According to DFT-r2SCAN, substitutional N on the C site at the Si core of the basal 90° Shockley partial dislocation in SiC (silicon carbide) [P63mc, #186] (4H polytype, Burgers vector 1/3⟨1-100⟩, line along ⟨11-20⟩, glide plane (0001), core structure: glide set, with the single-period reconstruction, one defect per 12.3 Å of line) (remark: not checked against measurements) has a transition level above the bulk valence band (+1/0, at the core) of 1.62 eV.